Calculated properties

With r2SCAN, we obtain for P replacing Al at the coincidence heterointerface of Al3Sc(111) and the Ti-terminated (111) face of TiN (one solute per 0.87 nm² of interface, lattice-matched at 1:4 surface cells with a 0° twist, mismatch strain of -3.4% and -3.4% taken up by TiN) (remark: not checked against measurements; an idealized interface, with no sites tried inside the TiN; the conductor would break within itself first) a surface segregation energy of a substitutional solute from bulk Al3Sc onto the Al3Sc fracture surface (< 0 when bound) of -1.25 eV.